Calculated properties

Crystal  Space group  Case  Functional  Remark  Valence band maximum below the vacuum level [eV]  measured
ordered Cd0.6Zn0.4S0.6Se0.4 (11-20)  R3m, No. 160  6.1 Å thick film  AM05  -  5.80  -
HfSn2Se6  C2/m  sheet, 2 layers  optB88-vdW  -  6.05  -
MoO3  -  P dopant on an O site (P_O) (site 1 of 3) in a sheet, dopant: P, 4.17%  LDA  doubtful  7.44  -
BiSb3Se4Te2  Pm, No. 6  2D slab, 2L  r2SCAN+D3(BJ)  doubtful  5.50  -
ClFLi2 (110)  P4/mmm, No. 123  11.9 Å thick film  PBEsol  doubtful: the cells may differ in a second way, such as a distortion that only some of them made, so their differences needn't come from the stated change  7.47  -
BN  P-6m2, No. 187  2D slab, 1 layer thick  optB86b-vdW  -  5.94  -
rock-salt IK (001)  -  18.0 Å thick film  PBEsol  -  5.75  IK (Fm-3m): ionisation energy 7.3 eV (photoemission threshold)
SSn (010)  Pnma, No. 62  4.0 Å thick film  PBE  -  5.17  SSn (Pnma): ionisation energy 4.71 eV (single crystal, 300 K, XPS)
ordered AlP0.25As0.5Sb0.25 (11-20)  R3m, No. 160  8.1 Å thick film  PBEsol  -  5.19  -
Be3ZnS2Se2  R3m  (11-20) surface, 7.2 Å film  HSE06  -  6.58  -
As4CZr4 (100)  I4/mmm, No. 139  4.6 Å thick film  PBE  -  4.34  -
1T-HfS2  P-3m1, No. 164  2D slab, 3L  rev-vdW-DF2  -  6.55  -
hexagonal-diamond Ge (11-20)  P63/mmc, No. 194  H-terminated 6.0 Å slab  rSCAN  -  5.20  -
trigonal LiNbO3 (11-20)  -  5.1 Å thick film  PBE  -  6.17  -
CoSSb (001)  P213, No. 198  11.7 Å thick film  revPBE  -  4.40  -
Ga2TeSe  P63mc  sheet, 2 layers  r2SCAN+D3(BJ)  doubtful  5.03  -